Simulation summary

[PBEsol on HSE06 geometries] nitrided SiO₂ film on the Si(001) substrate, N dangling bond (backed by two Si) with added F (charge 0; 2.1 Å into the amorphous SiO2 from the interface; nearest its centre are F at 0.7 Å, N at 0.7 Å and Si at 2.1 Å) in a stack (remark: atoms' shifts narrowly missed their lab check; one small model of the interface): defect-induced ΔE_B(O 1s) (initial state, one atom 3.0 Å from the defect center, higher of 2 distinct values there) = 0.12 eV, defect-induced initial-state O 1s core-level shift for one atom 3.1 Å from the defect center = -0.21 eV, defect-induced O 1s XPS binding energy shift in the initial-state approximation for the one atom of the lower-valued of 2 types located 3.2 Å from the center of the defect = 0.11 eV, defect-induced ΔE_B(O 1s) (initial state, one atom 3.2 Å from the defect center, higher of 2 distinct values there) = 0.19 eV, defect-induced O 1s XPS binding energy shift in the initial-state approximation for the one atom of the lower-valued of 2 types located 3.3 Å from the center of the defect = -0.11 eV, defect-induced ΔE_B(O 1s) (initial state, one atom 3.3 Å from the defect center, higher of 2 distinct values there) = 0.03 eV